θ-aluminum(III) oxide, v_Al–N_O center, q = +4, 3-coordinate O site, point group Cs; PBEsol at r²SCAN's lattice (remark: the structure may be metastable in r2SCAN); mean distance from N to 3 O neighbours (for the defect's N, 100-site cell, one k-point) 1.257 Å